Simulation summary

Within DFT (r2SCAN), substitutional B on Si sites at the (131) twin boundary in C54 TiSi2 (2.74 solute atoms nm⁻², cell setting with a shortest and c longest) is found to have a shortest B–Si interatomic distance of 2.05 Å, a shortest B–Ti interatomic distance of 2.40 Å, a Bader-analysis charge state of the boron solute (negative = electrons gained) of -1.58 e and a dilation normal to the GB plane relative to the clean GB of -0.15 Å.